CaCdPH in P6$_{3}$mc | SevenNet-l3i5 (machine-learned potential) | shear modulus (Hill average): 26.81 GPa | Young's modulus (Hill average): 68.77 GPa | elastic constant C11: 92.35 GPa | elastic constant C12: 33.83 GPa | elastic constant C13: 37.56 GPa | elastic constant C33: 73.85 GPa
Pb$_{3}$ZnSe$_{4}$ in R-3m | PET-OMAD-S (machine-learned potential) | shear modulus (Hill average): 13.91 GPa | Young's modulus (Hill average): 38.38 GPa | elastic constant C11: 60.29 GPa | elastic constant C12: 48.85 GPa | elastic constant C13: 43.63 GPa | elastic constant C33: 89.02 GPa
Fe6Co2PtNi in P4mm | EAM (force field) (remark: doubtful: it relaxed to a cell whose proportions differ from the given one's by over 8%) | shear modulus (Hill average): 71.18 GPa | Young's modulus (Hill average): 189.4 GPa | elastic constant C11: 231.2 GPa | elastic constant C12: 169.3 GPa | elastic constant C13: 164.0 GPa | elastic constant C33: 222.2 GPa
Cs2KIrO6 in Fm-3m | MACE-MPA-0 (machine-learned potential) | shear modulus (Hill average): 13.29 GPa | Young's modulus (Hill average): 35.21 GPa | elastic constant C11: 60.15 GPa | elastic constant C12: 20.19 GPa | elastic constant C44: 10.06 GPa | Poisson's ratio (Hill average): 0.325
Hf$_{2}$MoCd in P4/mmm | MACE-MPA-0 (machine-learned potential) | shear modulus (Hill average): 54.97 GPa | Young's modulus (Hill average): 142.7 GPa | elastic constant C11: 216.1 GPa | elastic constant C12: 75.38 GPa | elastic constant C13: 93.59 GPa | elastic constant C33: 129.1 GPa
LaZr$_{2}$Sn in Cmcm | MACE-MPA-0 (machine-learned potential) | shear modulus (Hill average): 26.03 GPa | Young's modulus (Hill average): 68.68 GPa | Poisson's ratio (Hill average): 0.319 | longitudinal speed of sound in a polycrystal: 3.868 km/s | transverse speed of sound in a polycrystal: 1.993 km/s | elastic Debye temperature: 219.1 K
Ga$_{4}$Al$_{2}$As$_{3}$Bi$_{3}$ in P3m1 | r2SCAN | shear modulus (Hill average): 32.83 GPa | Young's modulus (Hill average): 82.01 GPa | elastic constant C11: 103.3 GPa | elastic constant C12: 31.91 GPa | elastic constant C13: 25.99 GPa | elastic constant C33: 116.2 GPa
Ca6STeSe4 in #12 | PET-MAD-S 1.6 (machine-learned potential) | shear modulus (Hill average): 33.80 GPa | Young's modulus (Hill average): 82.65 GPa | Poisson's ratio (Hill average): 0.222 | longitudinal speed of sound in a polycrystal: 5.052 km/s | transverse speed of sound in a polycrystal: 3.018 km/s | elastic Debye temperature: 332.7 K
CrPd$_{5}$As in P4/mmm | PET-OMat-S (machine-learned potential) (remark: not the ground state) | shear modulus (Hill average): 51.43 GPa | Young's modulus (Hill average): 138.1 GPa | elastic constant C11: 189.8 GPa | elastic constant C12: 130.4 GPa | elastic constant C13: 120.9 GPa | elastic constant C33: 193.1 GPa
Ru2NiGeSi2 in P4/mmm | SevenNet-l3i5 (machine-learned potential) | shear modulus (Hill average): 38.89 GPa | Young's modulus (Hill average): 109.9 GPa | elastic constant C11: 333.1 GPa | elastic constant C12: 208.8 GPa | elastic constant C13: 188.1 GPa | elastic constant C33: 195.3 GPa
Ag2SSnTe3Zn in Cm | PET-MAD-S 1.6+D3(BJ) (machine-learned potential) | shear modulus (Hill average): 15.44 GPa | Young's modulus (Hill average): 41.79 GPa | Poisson's ratio (Hill average): 0.353 | longitudinal speed of sound in a polycrystal: 3.420 km/s | transverse speed of sound in a polycrystal: 1.629 km/s | elastic Debye temperature: 177.4 K
Sc$_{3}$CoGa$_{3}$Ge$_{2}$ in P-62m | MACE-MPA-0 (machine-learned potential) | shear modulus (Hill average): 53.31 GPa | Young's modulus (Hill average): 135.6 GPa | elastic constant C11: 149.9 GPa | elastic constant C12: 68.34 GPa | elastic constant C13: 72.02 GPa | elastic constant C33: 169.7 GPa
Sr$_{4}$CaO$_{5}$ in I4/m | PBEsol | shear modulus (Hill average): 62.54 GPa | Young's modulus (Hill average): 154.4 GPa | elastic constant C11: 187.1 GPa | elastic constant C12: 54.95 GPa | elastic constant C13: 49.53 GPa
CuPtF6 in P-1 | PBEsol | shear modulus (Hill average): 15.07 GPa | Young's modulus (Hill average): 39.75 GPa | largest spin moment on one atom: 0.656 μB | Poisson's ratio (Hill average): 0.319 | longitudinal speed of sound in a polycrystal: 3.003 km/s | transverse speed of sound in a polycrystal: 1.548 km/s
Ag$_{4}$InSn$_{2}$Sb in Pmm2 | PET-OMat-S (machine-learned potential) | shear modulus (Hill average): 12.52 GPa | Young's modulus (Hill average): 35.07 GPa | Poisson's ratio (Hill average): 0.400 | longitudinal speed of sound in a polycrystal: 3.005 km/s | transverse speed of sound in a polycrystal: 1.227 km/s | elastic Debye temperature: 146.3 K
AgFeSnSe$_{4}$ in Imma | PET-OMat-S (machine-learned potential) | shear modulus (Hill average): 23.50 GPa | Young's modulus (Hill average): 62.08 GPa | Poisson's ratio (Hill average): 0.321 | longitudinal speed of sound in a polycrystal: 3.800 km/s | transverse speed of sound in a polycrystal: 1.952 km/s | elastic Debye temperature: 228.8 K
Mn$_{2}$FeZn$_{3}$ in P4/mmm | SevenNet-l3i5 (machine-learned potential) (remark: not the ground state) | shear modulus (Hill average): 42.97 GPa | Young's modulus (Hill average): 113.8 GPa | elastic constant C11: 156.9 GPa | elastic constant C12: 74.63 GPa | elastic constant C13: 92.12 GPa | elastic constant C33: 137.6 GPa
RbPbBi in P6$_{3}$mc, on the lattice of RbSnBi | SevenNet-0 (machine-learned potential) | shear modulus (Hill average): 5.22 GPa | Young's modulus (Hill average): 13.88 GPa | elastic constant C11: 20.65 GPa | elastic constant C12: 12.00 GPa | elastic constant C13: 9.76 GPa | elastic constant C33: 18.53 GPa
Lu$_{2}$Ni$_{2}$O$_{7}$ in Fd-3m | PET-OMAD-S (machine-learned potential) | shear modulus (Hill average): 102.6 GPa | Young's modulus (Hill average): 272.2 GPa | elastic constant C11: 403.6 GPa | elastic constant C12: 191.4 GPa | elastic constant C44: 100.3 GPa | Poisson's ratio (Hill average): 0.327
MgY2Ag in P4mm | PET-OMat-S (machine-learned potential) | shear modulus (Hill average): 20.80 GPa | Young's modulus (Hill average): 54.07 GPa | energy relative to the P4/mmm structure: 64.62 meV/atom | Poisson's ratio (Hill average): 0.300 | longitudinal speed of sound in a polycrystal: 3.814 km/s | transverse speed of sound in a polycrystal: 2.039 km/s
Rb$_{2}$TiClBr$_{5}$ in I4mm | PBEsol | shear modulus (Hill average): 6.71 GPa | Young's modulus (Hill average): 17.20 GPa | elastic constant C11: 23.48 GPa | elastic constant C12: 5.77 GPa | elastic constant C13: 10.27 GPa
TiNi6Ge6 in P6/mmm | MACE-MPA-0 (machine-learned potential) | shear modulus (Hill average): 74.86 GPa | Young's modulus (Hill average): 194.2 GPa | elastic constant C11: 241.3 GPa | elastic constant C12: 105.9 GPa | elastic constant C13: 100.7 GPa | elastic constant C33: 353.6 GPa
Fe2CoPdNi4 in P4/mmm | SevenNet-0 (machine-learned potential) | shear modulus (Hill average): 42.41 GPa | Young's modulus (Hill average): 117.5 GPa | elastic constant C11: 196.6 GPa | elastic constant C12: 180.2 GPa | elastic constant C13: 139.5 GPa | elastic constant C33: 218.5 GPa
C2H9N5S7 in P-1 | rVV10 | shear modulus (Hill average): 4.60 GPa | Young's modulus (Hill average): 12.59 GPa | Poisson's ratio (Hill average): 0.368